First-principles data

Sr2ZnO3 (C2/c), (001) surface, 11.8 Å film; HSE06; EA 1.9 eV
Ge4S2SeTe (R3m), (11-20) surface, 5.9 Å film; r2SCAN; EA 4.2 eV
Mn2CuAs2O8 (P-1), (001) surface, 18.5 Å film; HSE12; EA 3.9 eV
CdSbSe2I (C2/m), (100) surface, 13.5 Å film; PBEsol; EA 4.8 eV
Tl2MnSnTe4 (I-42m), (100) surface, 4.2 Å film; PBEsol (remark: not the ground state); EA 4.6 eV
ZnAs2 (P43212), (001) surface, 19.3 Å film; PBEsol; EA 3.7 eV
Hg2Zn3Se3Te2 (Cm), (010) surface, 4.2 Å film; r2SCAN; EA 3.6 eV
KLi2AsBr6 (R-3), (11-20) surface, 10.0 Å film; HSEsol; EA 3.9 eV
Cs4BeP2 (R-3m), (11-20) surface, 14.9 Å film; PBEsol; EA 1.6 eV
Hf2Ti2SnS10, 2D sheet; TM; EA 5.6 eV
CsFeGaF6 (P312), (11-20) surface, 5.4 Å film; r2SCAN+rVV10; EA 2.1 eV
BaNiF6 (R-3m), (11-20) surface, 11.0 Å film; HISS+SOC; EA 6.7 eV
InAl2P2Sb (I-4m2), (100) surface, 6.2 Å film; sX-LDA; EA 5.0 eV
Li4UO5 (I4/m), (110) surface, 14.2 Å film; r2SCAN+SOC; EA 3.4 eV
LaTaN2O (Pmc21), (110) surface, 9.9 Å film; optB88-vdW; EA 3.7 eV
RbAgHgTe2 (C2/m), (100) surface, 13.7 Å film; mBEEF; EA 3.6 eV
delafossite ScCuO2 (R-3m), (11-20) surface, 8.0 Å film; r2SCAN+D3(BJ)-ATM; EA 1.7 eV
CuPtF6 (R-3), (10-10) surface, 7.2 Å film; HSE12s (remark: doubtful: this k-mesh is coarse for a metal); EA 8.8 eV
AlBN2 (Pc), (010) surface, 11.3 Å film; r2SCAN; EA 1.7 eV
LuSeO3Cl (Pnma), (010) surface, 6.8 Å film; HISS; EA 1.9 eV
InAl3Sb4 (R3m), (11-20) surface, 8.8 Å film; LDA; EA 4.1 eV
VOF3, neutral O vacancy (Vac_O) in a sheet, 40-atom cell; BEEF-vdW (remark: doubtful); EA 6.8 eV
InBiSe2 (R-3m), (10-10) surface, 11.0 Å film; HSE06; EA 3.9 eV
BeCd3S4 (I-42m), (100) surface, 8.4 Å film; HSEsol; EA 5.2 eV
HfVO4 (P2/c), (010) surface, 15.3 Å film; r2SCAN; EA 5.5 eV
SiAsS, neutral Si vacancy (V_Si) in a sheet, 36-atom cell; SG4; EA 5.0 eV
K5HBr4 (I4/mmm), (100) surface, 9.2 Å film; r2SCAN; EA 1.1 eV
HgSnS (P21/m), (010) surface, 9.9 Å film; r2SCAN; EA 4.0 eV
BeHg4Te5 (Cm), (010) surface, 4.5 Å film; r2SCAN+D4; EA 3.6 eV
CsO2Cl (Cmcm), (100) surface, 6.5 Å film; HSE06; EA 1.3 eV
NiAs-type BaO (P63/mmc), (10-10) surface, 9.7 Å film; HSE06; EA 0.6 eV [experiment: BaO (Fm-3m): electron affinity = 1 eV (single crystal, approximate value, optical)]
AgH3NBr (P21/m), (010) surface, 14.8 Å film; r2SCAN+D3(BJ)-ATM; EA 2.6 eV